Calculated properties

formula, symmetry, system, measured, theory, result
titanium aluminum silicide Ti6AlSi, P-6m2, -, -, "phonons alone in r2SCAN, at 300 K", "mean free path of electrons at 300 K in r2SCAN, with any correction for spin-orbit coupling 2.7 nm; phonon-limited resistivity at 300 K 91.27 μΩ cm"
ilmenite NaBiO3, R-3, -, band gap = 2.62 eV, HSE, calculated band gap 2.6 eV
Li2SnTeO6, Pnn2, -, -, r²SCAN, bulk modulus 111 GPa
Sr5P8, C2/m, -, -, Boltzmann equation in r2SCAN+rVV10, "share of the lattice thermal conductivity that is tunnelling between modes at 300 K by the Boltzmann equation in r2SCAN 4.37 %; ratio of the best direction's lattice thermal conductivity to the worst's at 300 K by the Boltzmann equation in r2SCAN 1.11; lattice thermal conductivity in its worst direction at 300 K by the Boltzmann equation in r2SCAN 3.05 W/(m K); mean width of the phonons, as a share of their frequency, at 300 K by the Boltzmann equation in r2SCAN 2.00 %; mean lattice thermal conductivity at 300 K by the Boltzmann equation in r2SCAN 3.18 W/(m K)"
cesium copper selenide CsCuSe2, P21/c, -, -, r²SCAN, density 5.08 g/cm³; energy above competing phases 52 meV/atom; cohesive energy 3.09 eV/atom
calcium scandium telluride CaSc2Te4, C2/m, -, -, r²SCAN, density 4.72 g/cm³; energy above competing phases 9 meV/atom; cohesive energy 4.32 eV/atom
intermetallic Hf4Ni3Rh, Pmm2, -, -, r²SCAN, "spin polarisation of the current, negative for the minority spin 0.00 %; lowest plasma frequency of any direction 3.34 eV; highest plasma frequency of any direction 3.56 eV; resistivity times mean free path 14.8 10⁻¹⁶ Ω m²; resistivity times mean free path, along the best axis 14.4 10⁻¹⁶ Ω m²; resistivity times mean free path, along the worst axis 15.5 10⁻¹⁶ Ω m²"
Sc3InS6, I41/amd, -, -, r2SCAN+rVV10, formation energy -1.8 eV/atom
bismuth iron gallium oxide Bi2FeGaO6, R3, -, -, "r2SCAN+U, with HSE06's ε∞", "largest longitudinal piezoelectric voltage coefficient 132.6 mV m/N; largest coupling of a longitudinal thickness vibration 38.9 %; largest coupling of a shear thickness vibration 66.9 %; largest harvesting figure e31,f²/ε 73.3 GPa"
vanadium phosphide V2P, Pnma, (210) face, -, r²SCAN, work function 4.4 eV
orthorhombic perovskite LuCoO3, -, "gap: G0W0, wavelength: 365, period: 100, width: 30, height: 150", -, "r2SCAN with the gap of G0W0 from r2SCAN, with independent particles", film's refractive index n at 365 nm 2.43; film's extinction coefficient k at 365 nm 0.88
intermetallic NiPt2, Pnma, -, -, r²SCAN, density 17.74 g/cm³; energy above competing phases 23 meV/atom; cohesive energy 5.44 eV/atom; states at Fermi level 0.89 per eV per atom
copper manganese tantalum selenide Cu6MnTaSe8, F-43m, -, -, HSE, calculated band gap 0.6 eV
magnesium carbide Mg2C3, C2/m, -, -, HSE, calculated least direct gap 3.10 eV
Hf3SnO8, P2, -, -, PBE0, formation energy -3.1 eV/atom
intermetallic Ti2ReHg, Fm-3m, spin-orbit: if heavy, -, "the Boltzmann equation for a metal (r2SCAN, scaled by Ziman's formula, with PBEsol's spin-orbit correction)", "phonon-limited resistivity at 77 K by Ziman's formula in r2SCAN, with any correction for spin-orbit coupling 4.88 μΩ cm"
GaSbS4, P2/m, -, -, r2SCAN+rVV10, bulk modulus 38 GPa
ilmenite-type LiNbO3, R-3, -, -, "PBEsol, with the gap widened to HSE06's", electronic permittivity with the gap widened to HSE06's 4.0; static permittivity with the gap widened to HSE06's 22.5
Ti3Zn3N, Fd-3m, -, -, r²SCAN, shear modulus 101 GPa; Young's modulus 247 GPa
copper titanium telluride Cu2TiTe3, C2/m, -, -, r2SCAN+rVV10, formation energy -0.5 eV/atom
hafnium tantalum nitride HfTaN, P-3m1, -, -, r²SCAN, shear modulus 115 GPa; Young's modulus 298 GPa
rock-salt TiN, Fm-3m, -, superconducting temperature = 4.8 K (fcc), anisotropic Eliashberg theory in r2SCAN, superconducting temperature by anisotropic Eliashberg theory in r2SCAN 12.1 K
Zr, Fm-3m, -, -, GGA-PBEsol, logarithmic mean energy of the phonons that couple 11.5 meV; London penetration depth without defects 43 nm; coherence length without defects 23 nm; spread of the superconducting gap over the Fermi surface 10 %; product of λ and the phonons' mean square energy 233 meV²
magnesium beryllium selenide MgBe2Se3, Cmc21, "temperature: 900, bands: hse06, carriers: electrons, doping: 19", -, "derived from AMSET without the carriers' screening of phonons (r2SCAN's bands fitted to HSE06's, with spin-orbit coupling), and from the phonons' Boltzmann equation (r2SCAN+rVV10)", peak figure of merit with electrons at 900 K for the lattice scaled from 300 K 0.374